With DFT-PBEsol, we obtain for Zr substituting for Ca in CaYAu2Ga4 in Amm2 (1 in 4) a density of states within about 0.4 eV of the Fermi level of 0.319 states/eV per atom.
Calculations on monoclinic HgIn4SeTe2 in P2/m with DFT (LDA) yield a density of states within about 0.4 eV of the Fermi level of 0.360 states/eV per atom.
With r²SCAN+SOC, we obtain for a Zn_{Ge}^{0} center (4-fold site) in tetragonal Ga4ZnBa2Ge3 in P-4m2 (30-atom cell) a density of states within about 0.4 eV of the Fermi level of 0.276 states/eV per atom.
Calculations on monoclinic NbTi5C2 in Pm with DFT-PBEsol yield a density of states within about 0.4 eV of the Fermi level of 0.815 states/eV per atom and an energy of mixing from Nb3C and Ti3C in the Pmmn structure of 2.585 meV/atom.
With DFT-PBEsol, we obtain for rhombohedral SnPd2Sc2 in R-3m a density of states within about 0.4 eV of the Fermi level of 0.349 states/eV per atom.
With DFT-PBEsol, we obtain for MgYNi4 in F-43m a density of states within about 0.4 eV of the Fermi level of 0.848 states/eV per atom.
Calculations on a Pd_{Si} center (next to 4 Hf and 4 Si) in monoclinic hafnium disilicide (HfSi2) in C2/c (1 in 20) with optB88-vdW yield a density of states within about 0.4 eV of the Fermi level of 0.258 states/eV per atom.
Calculations on tetragonal GaZn2Ag9 in P4/mmm with HISS yield a density of states within about 0.4 eV of the Fermi level of 0.238 states/eV per atom.